r2SCAN+rVV10 predicts that a sheet of PbSnS2 in P21/c (3 layers) has an average distance from each atom to its closest neighbor of 2.628 Å, a thickness excluding van der Waals radii of 14.42 Å and an average spacing between adjacent layers of 5.736 Å. HSEsol gives NiO$_2$ (nickel(IV) oxide) in P6$_3$mc a computed E$_g$ of 2.6 eV. DFT (LDA) gives a neutral Ga vacancy (site 2 of 4) in Ga4Al4N7P in Cm (32-atom cell, from the pure elements) (remark: doubtful: it includes the strain energy of another functional's geometry) a formation enthalpy of 6.1 eV. DFT-r2SCAN gives the CuAu$_3$(110) surface in Pmmm (6.1 Å film) a computed E$_g$ of 0.0 eV. When bulk CuAu3 (ordered L1_2, Pm-3m) is measured, the band gap is 0 eV (metallic, no gap). DFT-PBEsol gives Fe on a lattice site (FeAg) (site 1 of 2) in 4H-metallic silver in P6$_3$/mmc (1 in 36) an average bond length at the dopant site (12 nearest neighbors) of 2.826 Å and a volume change per atom of -0.619 %. BEEF-vdW predicts that Pt$_2$SeS$_2$Te in P1 has a computed E$_g$ of 0.0 eV. r2SCAN+rVV10 gives VPt3Se6Te2 in P-3m1 a DOS near E$_F$ (about ±0.4 eV) of 0.408 states/eV per atom, a spin polarization near the Fermi level of 53.28 % and a maximum atom-resolved spin moment of 1.807 μB. EAM (force field) predicts that PtTa in P4/mmm (remark: doubtful: it relaxed to a cell whose proportions differ from the given one's by over 8%) has a frequency of the lowest Γ-point optical mode (negative values denote imaginary frequencies) of 70.26 cm⁻¹. DFT-r2SCAN predicts that In substituting for Ge (InGe) (9-fold site) in Y$_5$Ge$_3$ in Fmmm (1 in 12) has a substitutional energy of 1.2 eV. MN12-SX gives Hg2ZnSe3 in P3m1 a computed largest spacing between adjacent energy levels near the Fermi level of 0.315 eV and a computed gap between the highest occupied and lowest unoccupied levels of 0.315 eV. HSE12 gives a (100) film of PtB (about 8 Å thick, with Co for the outermost Pt) a DOS near E$_F$ (about ±0.2 eV) of 0.083 states/eV per atom, a spin polarization near the Fermi level of -35.46 % and a maximum atom-resolved spin moment of 1.874 μB. AM05 predicts that LiYBaSe$_3$ in P2$_1$/m (remark: doubtful: it includes the strain energy of another functional's geometry) has an enthalpy of formation of -1.8 eV atom⁻¹. MGGAC gives the PtLa$_2$As(110) surface in Cmcm (8.1 Å film) a DOS near E$_F$ (about ±0.2 eV) of 0.672 states/eV per atom. r2SCAN+rVV10 gives neutral antisite Pt on the Ta sublattice (PtTa) in PtTaS$_2$Se$_2$ in P3m1 (24-atom cell, from the pure elements) a formation enthalpy of 2.4 eV. rMS-RPBEl predicts that neutral interstitial B (B$_{\mathrm{i}}$) in HfSc$_2$B$_6$ in P6/mmm (27-atom cell, from the pure elements) (remark: doubtful: it includes the strain energy of another functional's geometry) has a formation enthalpy of 4.3 eV. DFT-HSE06 predicts that the LiCNS(010) surface in Pnma (5.4 Å film) has a surface energy of 0.1 J m-2.